Simulation summary

In4GaBr5 (No. 87) by r²SCAN+rVV10 => hole effective mass in the ab plane 0.39 m_e, hole effective mass along c 0.43 m_e
Ba2BiCoO6 (No. 139) by r2SCAN meta-GGA => mean atomic spin moment of cobalt including its induced spin density 3.73 μB
Na2Co3Cl8 (No. 166) by r²SCAN+U => electron effective mass mn* (density of states) 26 m_e, effective density of states in the conduction band at 300 K 3.4e+21 cm⁻³, splitting between the lowest CB and the next like-spin CB 0.00 eV, effective mass of holes 3.2 m_e, hole density-of-states effective mass 3.9 m_e, NV (300 K) 1.9e+20 cm⁻³
Rh2Pd4Pt5 (No. 12) by r2SCAN meta-GGA => mean Bader charge on rhodium atoms 0.24 e, mean Bader charge on palladium atoms 0.07 e, mean Bader charge on platinum atoms -0.15 e